First-principles data

[DFT (r2SCAN)] Ti-In-Ga compound Ti6InGa (#187): mean Bader charge (Ti) = 0.54 e, mean Bader charge (In) = -1.68 e, mean Bader charge (Ga) = -1.55 e